First-principles data

crystal, system, theory, remark, formation energy from the neutral site as built (charge 0) [eV], formation energy from the neutral site as built (charge -1) [eV]
regular Si atom (as a self-trapping site) near the interface of amorphous HfO2 on amorphous SiO2, "2.9 Å into the amorphous SiO2 from interface 1, at a site bonded to 4 O, Fermi level at the VBM of amorphous HfO2", HSE, one site in one model; not checked against measurements, 0.00, 6.28